We ran DFT (r2SCAN) on BiScTeO6 [P-31c] (at 600 K) and found that its median free path ℓ of the phonons that carry heat is 4.9 nm, its κ-weighted median phonon speed is 2.2 km s⁻¹ and its median lifetime of heat-carrying phonons is 2.6 ps.